Simulation summary

We ran r2SCAN + spin-orbit coupling on MgAl₂Se₄ in No. 121 and found that its valence spin splitting is 0.00 meV, its conduction spin splitting is 0.00 meV and its conduction spin splitting coefficient α is 0.06 eV Å.